- LaAlO3(100) [Pm-3m] with a BaSe3(001) [P-421m] overlayer: r2SCAN+rVV10 with HSE06 band edges VBO (BaSe3 relative to LaAlO3) 1.59 eV, CBO (BaSe3 relative to LaAlO3) -1.42 eV
- Pd5In3/Cd2SeTe(110) interface: r2SCAN with HSE06 band edges (remark: this method failed its lab check) Schottky barrier height for electrons -0.02 eV, Schottky barrier height for holes 1.12 eV